{"formula": "monoclinic ordered Hf0.75Zr0.25Cl2", "sg": "Cm", "xc": "rVV10", "highest zone-center phonon frequency of the computed cell [1/cm]": 313.2, "energy of mixing ΔE_mix (reference states: ZrCl2 and HfCl2, both in space group Fmm2) [meV atom⁻¹]": 0.121}